{"compound": "MgNiSi", "space_group": "Pnma", "method": "DFT (r2SCAN)", "shear modulus of elasticity [GPa]": 61, "Young's modulus of elasticity [GPa]": 156}
{"compound": "KCrSe2", "space_group": "R-3m", "system": "double counting: following, kelvin: 600", "method": "PBEsol+DMFT at 600 K", "magnetic-ion character at the poorer band edge in DMFT, set to 0 if gapless or if a wide band determines the gap [%]": 52, "mean long-time local moment on chromium in dynamical mean-field theory [μ_B]": 3.2}
{"compound": "UTc2Sn", "space_group": "P63/mmc", "method": "DFT (PBE)", "theoretical bandgap energy [eV]": 0.00}
{"compound": "NaPd2AlO6", "space_group": "R3", "method": "r2SCAN+rVV10", "shear modulus of elasticity [GPa]": 73, "Young's modulus of elasticity [GPa]": 192}
{"compound": "U3Sb2As3", "space_group": "P21/m", "method": "the Hubbard-I limit (on PBEsol, with multiplets scaled as the lanthanides' are)", "f-ion oxidation state (Hubbard-I)": 4, "energy to transfer an electron from the valence band to the f shell (Hubbard-I) [eV]": 0.1}
{"compound": "HgAuSCl", "space_group": "P21/m", "method": "hybrid DFT (HSE06)", "theoretical Eg (direct) [eV]": 2.40}
{"compound": "inverse perovskite Eu3PbO", "method": "r2SCAN+rVV10", "mean atomic volume [Å3/atom]": 24.9}
{"compound": "NaNi2TeO6", "space_group": "C2221", "method": "r2SCAN+U", "enthalpy of formation [eV per atom]": -1.31}
{"compound": "U5Si3O", "space_group": "P63/mcm", "method": "DFT (r2SCAN)", "magnetization M [μ_B/atom]": 0.26}
{"compound": "Ca2CuO2Cl", "space_group": "R-3m", "method": "DFT (r2SCAN)", "density [g/cc]": 3.24, "signed distance to the hull of all other phases (positive above) [meV/atom]": 2, "cohesion energy [eV per atom]": 4.94}
{"compound": "AgCoS2", "space_group": "P63/mmc", "method": "r2SCAN+rVV10", "mean atomic volume [Å3/atom]": 16.9}
{"compound": "CsK2P", "space_group": "Fm-3m", "method": "AFQMC on cohesion (against r2SCAN)", "ΔE_coh (AFQMC − DFT) [eV per atom]": 0.02}
{"compound": "TiAuIn", "space_group": "P63/mmc", "method": "DFT (r2SCAN)", "enthalpy of formation [eV per atom]": -0.34}
{"compound": "LiAgMn2O5", "space_group": "C2/m", "method": "r2SCAN+U", "density [g/cc]": 4.74}
{"compound": "LuScN2", "space_group": "P4/mmm", "method": "r2SCAN+rVV10", "mean atomic volume [Å3/atom]": 12.3}
{"compound": "La2O2NF", "space_group": "C2/m", "method": "DFT (r2SCAN)", "enthalpy of formation [eV per atom]": -3.24}
{"compound": "LuCdAl", "space_group": "P63mc", "method": "DFT (r2SCAN)", "magnetization M [μ_B/atom]": 0.00}
{"compound": "HfCuSbO", "space_group": "P4/nmm", "method": "hybrid DFT (HSE06)", "theoretical Eg (direct) [eV]": 0.95, "density [g/cc]": 9.81, "signed distance to the hull of all other phases (positive above) [meV/atom]": 146}
{"compound": "Tl3NbTe4", "space_group": "P63", "method": "r2SCAN+rVV10", "density [g/cc]": 6.20, "signed distance to the hull of all other phases (positive above) [meV/atom]": 98, "cohesion energy [eV per atom]": 3.29}
{"compound": "CsNaSn2F6", "space_group": "P63mc", "method": "DFT (r2SCAN)", "theoretical bandgap energy [eV]": 3.65}
{"compound": "Ta3Tc", "space_group": "Fm-3m", "method": "r2SCAN+rVV10", "density [g/cc]": 15.94, "cohesion energy [eV per atom]": 8.15, "density of states at the Fermi level [per eV per atom]": 0.766}
{"compound": "CoFe2TcO6", "space_group": "R3", "method": "r2SCAN+U", "theoretical Eg (direct) [eV]": 1.59}
{"compound": "KNaCoO3", "space_group": "P21", "method": "r2SCAN+U", "enthalpy of formation [eV per atom]": -1.38}
{"compound": "TlBrO3", "space_group": "R3m", "method": "r2SCAN+rVV10", "enthalpy of formation [eV per atom]": -0.26, "experiment": "TlBrO3 (phase not stated): formation enthalpy = -32.6 kcal/mol (single crystal, 298 K)"}